Simulation summary

Within DD-PBE0 on HSE06 geometries, the (Y_Hf–Y_Hf) defect complex in monoclinic HfO2 (charge -1, spin 1/2, about C1 symmetry, nucleus: Hf with 7 O at 2.04 to 2.26 Å, 3.89 Å from the atom with the most spin) (remark: a lower, rearranged state exists) is found to have a net spin on the atom (in its Voronoi cell) of -0.001 electrons.
Within r2SCAN on HSE06 geometries, a substitutional P impurity at the Si site paired with a substitutional vanadium impurity at the Si site in 4H-SiC (4H polytype, charge +1, spin 1/2, on the quasi-cubic site of Si and the quasi-cubic site of Si, about C1 symmetry, nucleus: Si with 4 C at 1.87 to 1.89 Å, 3.15 Å from the atom with the most spin) is found to have a net spin on the atom (in its Voronoi cell) of 0.011 electrons.